Crystal  Space group  measured  Functional  Energy of formation [eV per atom]
C30H24N6  P-1  -  r2SCAN+rVV10  0.1
Ca2ScNi7P3  I-4m2  -  r2SCAN meta-GGA  -0.7
Sc5PtAu2  Pbam  -  r2SCAN meta-GGA  -0.8
AcRe2O8Br  C2/m  -  r2SCAN meta-GGA  -2.2
HfFeAl  P-62m  -  r2SCAN meta-GGA  -0.3
V7Al  R-3m  -  r2SCAN meta-GGA  -0.1
ordered Sr0.75Ca0.25Al2  P3m1  -  r2SCAN meta-GGA  -0.3
RbTi5Se8  C2/m  -  r2SCAN meta-GGA  -1.4
NbCoAl5  P4/mmm  -  r2SCAN meta-GGA  -0.4
Cd2Ti3O8  C2/m  -  r2SCAN meta-GGA  -2.7
Ba3Dy2O5Cl2  I4/mmm  -  r2SCAN meta-GGA  -3.3
VW  Imma  -  r2SCAN meta-GGA  -0.1
PrPt4B  P6/mmm  -  r2SCAN meta-GGA  -0.8
lithium hydrogen sulfide  Ama2  LiSH (phase not stated): formation enthalpy -0.869 eV/atom (298 K)  r2SCAN meta-GGA  -0.9
C28H34CuN4O6  P-1  -  r2SCAN+rVV10  -0.2
Sr2Pt5Au5  Pmmm  -  r2SCAN meta-GGA  -0.6